Calculations on orthorhombic Sn4CrNb (space group #22) with PBEsol yield a calculated band gap of 0.00 eV.